First-principles data

r2SCAN meta-GGA run on Ag15CuCd8Ge8Se32 (P-4), (201) face finished: surface energy = 0.38 J/m²
r²SCAN+rVV10 run on Li4CdGe2Te3Se4 (C2) finished: volume = 26.5 Å³ per atom
r2SCAN meta-GGA run on Ta3W12MoN24 (Cm) finished: shear modulus = 196 GPa, Young's modulus = 477 GPa
HSE06 hybrid DFT run on EuF2 (Fm-3m) finished: calculated least direct gap = 2.51 eV